DFT results

Within r²SCAN, pyrochlore Ho$_{2}$Hf$_{2}$O$_{7}$ is found to have a volume of 13 Å³ per atom. Within r²SCAN+rVV10, Ni2In-type calcium fluoride is found to have a net magnetic moment of 0.0 μB per atom.